compound; symmetry; system; functional; remark; result
Ba2Ca2Sb2O; I4/mmm, no. 139; -; r2SCAN+rVV10 and r2SCAN; -; "conduction-band Fröhlich electron–phonon coupling constant 0.860; electron polaron binding energy 21 meV; polaron mass for electrons 0.22 m₀; Fröhlich polaron coupling constant for holes 1.08; polaron binding energy Ep (holes) 27 meV; m_pol (holes) 0.36 m₀"
InSbS; C2/m, no. 12; valence-band holes; HSE06+SOC; -; "maximum power factor divided by relaxation time at 300 K 5.4 ×10¹⁰ W/(m K² s); maximum power factor divided by relaxation time at 600 K 14 ×10¹⁰ W/(m K² s); maximum power factor divided by relaxation time at 900 K 24 ×10¹⁰ W/(m K² s)"
ScRu6P4; P-6m2, no. 187; -; r2SCAN; -; E_form -0.79 eV atom⁻¹
21R-SiC; R3m; electrons; r2SCAN+SOC; -; "Seebeck coefficient α for a doping density of 1e+18/cm³ at 600 K -596 μV/K; Seebeck coefficient α for a doping density of 1e+19/cm³ at 600 K -398 μV/K; Seebeck coefficient α for a doping density of 1e+20/cm³ at 600 K -201 μV/K; Seebeck coefficient α for a doping density of 1e+21/cm³ at 600 K -64 μV/K"
Co2(OH)3Cl; C2/m, no. 12; temperature: 300 K; r2SCAN+U; -; "frequency ω at which the normalized cumulative κL of 100 nm grains reaches 50% 70 cm⁻¹; frequency ω at which the normalized cumulative κL of 100 nm grains reaches 90% 193 cm⁻¹"
Gd3MoO7; Pnma, no. 62; -; r2SCAN+U; "has imaginary modes; without LO-TO splitting"; highest-frequency Γ mode without LO–TO splitting 816 cm⁻¹
Sr2GeS4; Ama2, no. 40; -; r2SCAN+rVV10 and r2SCAN; -; "highest electromechanical coupling k² in the thickness-shear mode 16.5 %; thin-film piezo coefficient e31f (max.) 0.84 C m⁻²; (e31,f²/ε)_max 7.3 GPa"
CuAlF6; R-3; at 600 K; r2SCAN; -; "percentage ratio of third-order to harmonic forces under classical thermal sampling 23; Γ_4ph as a percentage of Γ_total for heat-carrying phonons 10; percentage of κ_lat carried by phonon coherences 7"